{"compound": "tetragonal Nb4N3", "space_group": "I4/mmm, No. 139", "system": "La in solid solution, Δμ_i ≤ 0 and vacancy E_f ≥ 0 as the only bounds on the rich limits, no limits from other compounds", "method": "PBEsol on r2SCAN geometries", "remark": "the same calculation in r2SCAN missed its lab check", "Nb-rich equilibrium activation enthalpy of diffusion via V_Nb, with its most stable site as the zero of energy [eV]": 5.38, "equilibrium activation energy Q for diffusion via Nb vacancies in the N-rich limit, measured from its lowest-energy site [eV]": 3.34}
{"compound": "cubic NbC", "space_group": "Fm-3m, No. 225", "system": "Rh in solid solution, Δμ_i ≤ 0 and vacancy E_f ≥ 0 as the only bounds on the rich limits, no limits from other compounds", "method": "optB86b-vdW on r2SCAN geometries", "remark": "the same calculation in r2SCAN missed its lab check; this route is in doubt", "Nb-rich equilibrium activation enthalpy of diffusion via V_Nb, with its most stable site as the zero of energy [eV]": 7.73, "equilibrium activation energy Q for diffusion via C vacancies in the Nb-rich limit, measured from its lowest-energy site [eV]": 3.55, "equilibrium activation energy Q for diffusion via Nb vacancies in the C-rich limit, measured from its lowest-energy site [eV]": 7.61, "C-rich equilibrium activation enthalpy of diffusion via V_C, with its most stable site as the zero of energy [eV]": 3.93}
{"compound": "trigonal Nb2N", "space_group": "P-31m, No. 162", "system": "Ge in solid solution, Δμ_i ≤ 0 and vacancy E_f ≥ 0 as the only bounds on the rich limits, no limits from other compounds", "method": "PBEsol on r2SCAN geometries", "remark": "the same calculation in r2SCAN missed its lab check", "Nb-rich equilibrium activation enthalpy of diffusion via V_Nb, with its most stable site as the zero of energy [eV]": 6.12, "equilibrium activation energy Q for diffusion via Nb vacancies in the N-rich limit, measured from its lowest-energy site [eV]": 4.10}
{"compound": "NbN", "space_group": "P-6m2", "system": "dissolved Rh, rich limits set by the pure elements or spontaneous vacancies, ignoring other compounds", "method": "PBEsol on r2SCAN geometries", "remark": "the same calculation in r2SCAN missed its lab check", "Nb-rich equilibrium activation enthalpy of diffusion via V_Nb, with its most stable site as the zero of energy [eV]": 5.88, "equilibrium activation energy Q for diffusion via Nb vacancies in the N-rich limit, measured from its lowest-energy site [eV]": 3.22}
{"compound": "hexagonal NbSi2", "space_group": "P6_222, No. 180", "system": "Re in solid solution, Δμ_i ≤ 0 and vacancy E_f ≥ 0 as the only bounds on the rich limits, no limits from other compounds", "method": "optB86b-vdW on r2SCAN geometries", "remark": "the same calculation in r2SCAN missed its lab check", "Nb-rich equilibrium activation enthalpy of diffusion via V_Nb, with its most stable site as the zero of energy [eV]": 8.42, "equilibrium activation energy Q for diffusion via Nb vacancies in the Si-rich limit, measured from its lowest-energy site [eV]": 6.82}